1. Ti2NbVSi4 (Pmmm), -1.5% biaxial strain in the (010) plane: hybrid DFT (HSE06) N(E) within ~0.2 eV of EF 0.299 states/eV per atom
2. BaRu2SiP (I4mm): TASK N(E) within ~0.2 eV of EF 0.349 states/eV per atom
3. TaMoN (P4/nmm): LAK N(E) within ~0.2 eV of EF 0.258 states/eV per atom
4. Cu4Si (I4/m), -0.5% strain applied along the [110] axis: DFT (LDA) N(E) within ~0.2 eV of EF 0.254 states/eV per atom
5. InU (P4/mmm): DFT-PBEsol N(E) within ~0.2 eV of EF 1.810 states/eV per atom, average band velocity magnitude at EF 2.461 10⁵ m/s, DOS spin polarization near EF 35.13 %, shear modulus (VRH average) 59.22 GPa, isotropic Young's modulus in the Voigt–Reuss–Hill (VRH) scheme 145.2 GPa, elastic stiffness constant C11 155.4 GPa
6. Ni3In (P63/mmc): hybrid DFT (HSE06) N(E) within ~0.2 eV of EF 0.379 states/eV per atom, DOS spin polarization near EF -34.81 %, largest on-site spin moment 0.668 μ_B
7. Ga4NAs2Sb (R3m): DFT (r2SCAN) N(E) within ~0.2 eV of EF 0.094 states/eV per atom
8. TaTiCo3Cu (R3m): MS-B86bl N(E) within ~0.2 eV of EF 1.092 states/eV per atom
9. Ta3Sb4 (I4/mmm): vdW-DF2 N(E) within ~0.2 eV of EF 0.452 states/eV per atom
10. NiBa4 (Fdd2), under biaxial strain of -1% in the (001) plane: DFT (r2SCAN) N(E) within ~0.2 eV of EF 0.835 states/eV per atom, energy relative to the unstrained structure 0.816 meV atom⁻¹, avg. in-plane stress (+ = tension) -0.184 GPa
11. MoFeGaC (P-3m1): r²SCAN+SOC N(E) within ~0.2 eV of EF 0.556 states/eV per atom, largest on-site spin moment 1.518 μ_B, highest atom-resolved orbital moment mL in absolute value 0.015 μ_B
12. SnGaPt6 (Fm-3m), P = 6 GPa: OFR2 N(E) within ~0.2 eV of EF 0.479 states/eV per atom
13. W7Al (P4/mmm): MS-PBEl N(E) within ~0.2 eV of EF 0.567 states/eV per atom
14. Zr4TiHfSi4 (P4/m), under biaxial strain of +1% in the (001) plane: rev-vdW-DF2 N(E) within ~0.2 eV of EF 0.897 states/eV per atom
15. NbTaN2 (P3m1): AM05 N(E) within ~0.2 eV of EF 0.245 states/eV per atom
16. SnMoS2Se2 (Pm), at 8 GPa: rVV10 N(E) within ~0.2 eV of EF 0.475 states/eV per atom
17. Sc2Se (P-3m1): hybrid DFT (HSE06) N(E) within ~0.2 eV of EF 0.608 states/eV per atom
18. L12 Rh3Ti, +3.6% (110) biaxial strain, out-of-plane dimension fixed: MVS (remark: doubtful: the k-mesh, or the interpolation on it, may be too coarse) N(E) within ~0.2 eV of EF 1.054 states/eV per atom
19. Co2VTa3 (Fmm2), +1% strain applied along the [001] axis: r²SCAN+SOC N(E) within ~0.2 eV of EF 0.892 states/eV per atom
20. Ni3CoSiGe (P3m1): DFT (r2SCAN) N(E) within ~0.2 eV of EF 0.558 states/eV per atom
21. Al3In5Ba2 (P-4m2), P = 1 GPa: mTASK (remark: doubtful) N(E) within ~0.2 eV of EF 0.222 states/eV per atom
22. Cu2Cd3Ca2 (C2/m), under biaxial strain of -1.6% in the (001) plane: DFT-PBEsol N(E) within ~0.2 eV of EF 0.441 states/eV per atom, energy relative to the unstrained structure 2.823 meV atom⁻¹, avg. in-plane stress (+ = tension) -1.307 GPa
23. Al3Cu2CoTaScLi (Pm), under biaxial strain of -1.6% in the (001) plane: DFT-PBEsol N(E) within ~0.2 eV of EF 0.703 states/eV per atom, energy relative to the unstrained structure 3.702 meV atom⁻¹, avg. in-plane stress (+ = tension) -2.539 GPa
24. AlPt4Nb2Ti (R-3m): WC N(E) within ~0.2 eV of EF 0.766 states/eV per atom
25. Bi4CoFe4 (I4/m): DFT (LDA) N(E) within ~0.2 eV of EF 0.871 states/eV per atom, DOS spin polarization near EF -39.03 %, largest on-site spin moment 2.481 μ_B
26. Mn3PdPt2 (P3m1): WC (remark: not the ground state) N(E) within ~0.2 eV of EF 1.077 states/eV per atom, DOS spin polarization near EF -19.99 %, largest on-site spin moment 3.828 μ_B
27. Mn5VTa4 (P4/mmm), under biaxial strain of -1% in the (001) plane: DFT (LDA) N(E) within ~0.2 eV of EF 0.321 states/eV per atom
28. HgInCsSe2 (Cmme): DFT (r2SCAN) N(E) within ~0.2 eV of EF 0.048 states/eV per atom
29. B2 NiMn: DFT (r2SCAN) N(E) within ~0.2 eV of EF 0.526 states/eV per atom, average band velocity magnitude at EF 4.716 10⁵ m/s, DOS spin polarization near EF -42.04 %, largest on-site spin moment 3.844 μ_B
30. Mg4Pt3Cd (P4/mmm): DFT-PBEsol N(E) within ~0.2 eV of EF 0.304 states/eV per atom
31. Ta2Zn (Fmmm), +2% uniaxial strain along [010]: WC N(E) within ~0.2 eV of EF 0.797 states/eV per atom, average band velocity magnitude at EF 4.434 10⁵ m/s
32. Al4Ag5 (P-1), -0.75% strain applied along the [001] axis: AM05 N(E) within ~0.2 eV of EF 0.206 states/eV per atom